InAl₄AsSb₄ (#160) was studied in PBEsol, where its bulk elastic modulus equals 53 GPa.

Within SevenNet-0 (machine-learned potential), MgGa₂GeN₄ (#6) is found to have a bulk elastic modulus of 161 GPa.

Within PBEsol, Ru₃Al₂Si (#65) is found to have a bulk elastic modulus of 240 GPa.

Ga4AlAsSb4 (R3m) was studied in SevenNet-0 (machine-learned potential), where its bulk elastic modulus equals 45 GPa.

Ag₅Cu (#47) was studied in PBEsol, where its bulk elastic modulus equals 125 GPa.

zincblende germanium carbide was studied in AFQMC, where its bulk elastic modulus equals 189 GPa.

AgCu2Al (P4/mmm) was studied in PET-OMAD-S (machine-learned potential), where its bulk elastic modulus equals 126 GPa.

Within PET-OMAD-S (machine-learned potential), Zr3TaN (Pm-3m) is found to have a bulk elastic modulus of 148 GPa.

Within LDA, dhcp palladium is found to have a bulk elastic modulus of 226 GPa. When Pd (phase not stated) is measured, the bulk modulus is 191.9 GPa (200 K, cubic, from single-crystal elastic constants).

PdAuNiSn (#156) was studied in MACE-MPA-0 (machine-learned potential), where its bulk elastic modulus equals 90 GPa.

Within Stillinger-Weber (force field), Hg₂Zn₃S₃Se₂ (#160) is found to have a bulk elastic modulus of 75 GPa.

lithium zinc phosphide (#186) was studied in PBEsol, where its bulk elastic modulus equals 72 GPa.

Within PBEsol, CdMg₃ZnSTe₄ (#8) is found to have a bulk elastic modulus of 43 GPa.

Within PBEsol, Lu₂PdAl₆ (#164) is found to have a bulk elastic modulus of 93 GPa.

RbLi₂As (#166) was studied in PBEsol, where its bulk elastic modulus equals 21 GPa.

Within PET-OMAD-S (machine-learned potential), CuRh₃ (#139) is found to have a bulk elastic modulus of 255 GPa.

NaCl-type lithium hydride was studied in PBEsol, where its bulk elastic modulus equals 37 GPa. Measurements on it find a bulk modulus of 34.24 GPa (B1 (NaCl type)).

Within PBEsol, Hg₃CdS₂Se₂ (#35) is found to have a bulk elastic modulus of 56 GPa.

Au2AgGa (R-3m) was studied in MACE-MPA-0 (machine-learned potential), where its bulk elastic modulus equals 86 GPa.

KNaLi₂Be₄Sb₂P₂ (#8) was studied in PBEsol, where its bulk elastic modulus equals 44 GPa.

Within PET-OMat-S (machine-learned potential), LiAg₂NbSe₂S₂ (#3) is found to have a bulk elastic modulus of 18 GPa.

Within PET-MAD-S 1.6 (machine-learned potential), CsLuSeTe (#160) is found to have a bulk elastic modulus of 35 GPa.

Within SevenNet-l3i5 (machine-learned potential), SnPbCl₄ (#2) is found to have a bulk elastic modulus of 9 GPa.

YRu₂B₂ (#139) was studied in r2SCAN, where its bulk elastic modulus equals 127 GPa.

Within PET-OMat-S (machine-learned potential), AgCuZnSiSe₄ (#82) is found to have a bulk elastic modulus of 56 GPa.

Fe₂Pd (#227) was studied in PBEsol, where its bulk elastic modulus equals 199 GPa.

Within PBEsol, Ba3SrZn2Bi2Sb2 (Pm) is found to have a bulk elastic modulus of 33 GPa.

Within LDA, ordered YSb₀.₅As₀.₅ (#123) is found to have a bulk elastic modulus of 77 GPa.

Within LDA, K₂GaH₅ (#123) is found to have a bulk elastic modulus of 27 GPa.

Within MACE-MPA-0 (machine-learned potential), NaLi₂YSb₂ (#164) is found to have a bulk elastic modulus of 40 GPa.

Zr₄PdPtSi₄ (#12) was studied in PBEsol, where its bulk elastic modulus equals 171 GPa.

Within PBEsol, Zr₆C₃N₂ (#12) is found to have a bulk elastic modulus of 209 GPa.